Computed values

Crystal, Space group, System, Functional, Result, experiment
BaSrNb2O6, Fm-3m, -, isotropic Eliashberg theory in PBEsol, isotropic Eliashberg T_c 0.0 K, -
CoCrVO7, P-1, element: Li, r2SCAN+U, average Li binding energy at interstitial sites 4.24 eV per atom; mean lithium intercalation potential 4.24 V; volume increase of the Li-filled structure relative to the unfilled host 11.5 %; lithium atoms accommodated per host formula unit 1; decomposition energy after filling with lithium (negative if stable) 20 meV/atom, -
Sr6NiCdSn, Immm, -, r2SCAN, ρ_calc 4.05 g/cm³; formation energy ΔE_cp relative to the most competing phases 86 meV/atom; atomization energy per atom 2.44 eV per atom; D(E_F) 0.59 per eV per atom, -
Cu2MoSe4, I-42m, -, r2SCAN, net magnetic moment μ 0.00 μB per atom, -
CsRbO, P21/m, (10-1) surface, band alignment in G0W0 (on r2SCAN's bands), E_vac − E_VBM at the G0W0 level 2.62 eV; E_vac − E_CBM (G_0W_0) -0.40 eV, -
Li2CdSiO4, Pmn2_1, -, PBE, ρ_calc 3.98 g/cm³; formation energy ΔE_cp relative to the most competing phases -34 meV/atom; atomization energy per atom 4.81 eV per atom, -
CoO, P4_2/mnm, transition: Néel, "r2SCAN+U fit to orders, Monte Carlo", T_N from exchange constants fitted to spin-configuration energies 55 K, "CoO (MgO type, Fm-3m): Néel temperature = 292 K"
ThCr2Si2-type BaZn2P2, -, -, HSE06, calculated band-gap energy 0.50 eV, -
HfBrCl, C2/m, -, HSE06, calculated min. direct gap 1.22 eV, -
TaNb4Si3, I4/mcm, -, r2SCAN, net magnetic moment μ 0.00 μB per atom, -
Co2FeCl6, Pnnm, -, r2SCAN+U+rVV10, formation enthalpy -1.08 eV per atom, -
LiVS2, R-3m, -, HSE06, calculated min. direct gap 1.64 eV, -